## tetragonal CuPt$_{2}$(001) surface (I4/mmm), d$_{slab}$ = 16.7 Å
DFT (r2SCAN) results
surface energy: 1.98 J/m2